* amorphous Si3N4 with 4.3 NH2 and 4.3 NH per nm², butanethiol adsorbed, 1.16 nm² cell: r²SCAN+rVV10 (remark: one patch of a glass that a learned potential made; the slab has a lower form) change in the surface-normal dipole moment per cell on adsorption, positive if its positive end is on the vacuum side -0.15 e Å, ΔZPE for adsorption 0.04 eV, harmonic-limit adsorption entropy at 250 °C, 1 bar -176 J/(mol K)